{"compound": "ReTe₂", "space_group": "P-3m1, trigonal", "method": "LDA", "remark": "doubtful: it includes the strain energy of another functional's geometry", "energy difference ΔE with respect to the trigonal prismatic 2H phase [meV per atom]": 130.3}
{"compound": "WS₂", "space_group": "P-3m1, trigonal", "experiment": "WS2 (P63/mmc): Young's modulus = 302.4 GPa (monolayer)", "method": "LDA", "energy difference ΔE with respect to the trigonal prismatic 2H phase [meV per atom]": 298.7, "electronic DOS in a window of about ±0.2 eV centered on the Fermi energy [states/eV per atom]": 0.382, "Voigt–Reuss–Hill shear modulus [GPa]": 46.73, "VRH Young's modulus [GPa]": 113.9, "Poisson's ratio (Voigt–Reuss–Hill average)": 0.219}
{"compound": "3R-TaS₂", "method": "r²SCAN", "remark": "doubtful: it includes the strain energy of another functional's geometry", "energy difference ΔE with respect to the trigonal prismatic 2H phase [meV per atom]": -2.44}